Computed values

At the TASK level, an O vacancy near the amorphous Al₂O₃/β-Ga₂O₃(2̄01) interface (3.4 Å into the amorphous Al2O3 from interface 1, at a site bonded to 3 Al) (remark: one site in one model; a metastable level in HSE06; the same calculation in HSE06 missed its lab check) shows a thermodynamic transition level ε(+1/0) relative to the β-Ga₂O₃ VBM of 3.30 eV.